Q: What does DFT-LDA give for Cd2Ni3Co3C2 (P4mm) ((110) biaxial strain, ε = +1%)?
A: The N(E) within ~0.2 eV of EF is 0.744 states/eV per atom and the maximum spin magnetic moment on a single atom is 0.001 Bohr magnetons.

Task: estimate the GGA-PBE result for NiCoFe2 (P2/m).
Answer: N(E) within ~0.2 eV of EF 0.900 states/eV per atom, average Fermi velocity 2.802 10⁵ m/s, DOS spin polarization near EF -52.73 % and maximum spin magnetic moment on a single atom 2.506 Bohr magnetons

Task: estimate the DFT-LDA result for In2AuAgPt4 (P4/mmm).
Answer: N(E) within ~0.2 eV of EF 0.185 states/eV per atom

Task: estimate the GGA-PBE result for WMoCo6 (P-6m2) (-2% uniaxial strain along [0001]).
Answer: N(E) within ~0.2 eV of EF 0.686 states/eV per atom, DOS spin polarization near EF -19.75 %, maximum spin magnetic moment on a single atom 0.365 Bohr magnetons, total energy per atom referenced to zero strain 6.917 meV per atom and uniaxial tensile stress (negative in compression) -9.218 GPa

Task: estimate the PW91 result for Al2GaCaAs (P3m1) (uniaxial strain ε = -3% along [0001]).
Answer: N(E) within ~0.2 eV of EF 0.222 states/eV per atom, total energy per atom referenced to zero strain 4.832 meV per atom and uniaxial tensile stress (negative in compression) -2.200 GPa

Q: What does GGA-PBEsol give for Zn2CaSb2 (P-3m1)?
A: The N(E) within ~0.2 eV of EF is 0.049 states/eV per atom.

Task: estimate the optB88-vdW result for Sn3Cs4S3 (Fmm2) (remark: doubtful).
Answer: N(E) within ~0.2 eV of EF 0.317 states/eV per atom

Q: What does GGA-PBEsol give for GaPd5As (P4/mmm) (uniaxial strain ε = -0.5% along [110])?
A: The N(E) within ~0.2 eV of EF is 0.123 states/eV per atom, the total energy per atom referenced to zero strain is 0.272 meV per atom and the uniaxial tensile stress (negative in compression) is -1.075 GPa.

Task: estimate the r²SCAN result for WTaGe2 (P4/mmm).
Answer: N(E) within ~0.2 eV of EF 0.715 states/eV per atom and average Fermi velocity 5.197 10⁵ m/s

Task: estimate the GGA-PBE result for ordered Sn0.75Si0.25 (P3m1).
Answer: N(E) within ~0.2 eV of EF 0.091 states/eV per atom

Q: What does PBEsol+SOC give for α-tin (Fd-3m) ((001) biaxial strain, ε = +1.5%)?
A: The N(E) within ~0.2 eV of EF is 0.090 states/eV per atom.

Q: What does GGA-PBEsol give for Si5Ge2Sn3 (R3m) (at 6 GPa)?
A: The N(E) within ~0.2 eV of EF is 0.145 states/eV per atom.

Task: estimate the TPSS result for Sn2PbSi (R3m).
Answer: N(E) within ~0.2 eV of EF 0.167 states/eV per atom and average Fermi velocity 5.977 10⁵ m/s

Task: estimate the MS2 result for rock-salt lanthanum monoselenide (Fm-3m) (6 GPa).
Answer: N(E) within ~0.2 eV of EF 0.531 states/eV per atom and average Fermi velocity 7.630 10⁵ m/s

Task: estimate the optB88-vdW result for V2Ti (Fd-3m) (uniaxial strain ε = -0.75% along [111]).
Answer: N(E) within ~0.2 eV of EF 2.540 states/eV per atom

Q: What does GGA-PBEsol give for Ni3PtGe2Si2 (Pm) ((100) biaxial strain, ε = +2.4%)?
A: The N(E) within ~0.2 eV of EF is 0.344 states/eV per atom, the total energy per atom referenced to zero strain is 10.26 meV per atom and the average in-plane normal stress (+ tensile, − compressive) is 4.740 GPa.

Task: estimate the GGA-PBEsol result for a sheet of VHfS2Se2 (-1% uniaxial strain along a shortest lattice vector).
Answer: N(E) within ~0.2 eV of EF 0.449 states/eV per atom, DOS spin polarization near EF 69.10 %, maximum spin magnetic moment on a single atom 1.054 Bohr magnetons, total energy per atom referenced to zero strain 0.900 meV per atom and uniaxial stress (tension positive) -0.729 N/m

Q: What does r²SCAN give for C49 hafnium disilicide?
A: The N(E) within ~0.2 eV of EF is 0.233 states/eV per atom.

Task: estimate the GGA-PBE result for CuTa (Cmcm).
Answer: N(E) within ~0.2 eV of EF 0.705 states/eV per atom

Task: estimate the GGA-PBEsol result for Al4CuRu (P4/mmm) ((110) biaxial strain, ε = -0.75%).
Answer: N(E) within ~0.2 eV of EF 0.342 states/eV per atom, total energy per atom referenced to zero strain 1.204 meV per atom and average in-plane normal stress (+ tensile, − compressive) -1.560 GPa

Task: estimate the GGA-PBEsol result for an isolated sheet of VHfSe4.
Answer: N(E) within ~0.2 eV of EF 0.466 states/eV per atom, DOS spin polarization near EF 71.76 % and maximum spin magnetic moment on a single atom 1.131 Bohr magnetons

Task: estimate the DFT-LDA result for Pd5Ca (P6/mmm).
Answer: N(E) within ~0.2 eV of EF 0.833 states/eV per atom

Task: estimate the AM05 result for TaWMo2C4 (P-6m2) (+3% uniaxial strain along [1-100], other dimensions held).
Answer: N(E) within ~0.2 eV of EF 0.298 states/eV per atom

Q: What does PBE+D3(BJ) give for SnSTe (R3m) (2 GPa)?
A: The N(E) within ~0.2 eV of EF is 0.605 states/eV per atom and the average Fermi velocity is 6.545 10⁵ m/s.